At the DFT-LDA level, monoclinic Cd1 Cs1 O4 Rb1 Zn2 [Cm, #8] (remark: doubtful: it includes the strain energy of another functional's geometry) shows an alloy formation enthalpy from the C2/m parent compounds Rb2CdZn2O4 and Cs2CdZn2O4 of 3.966 meV atom⁻¹.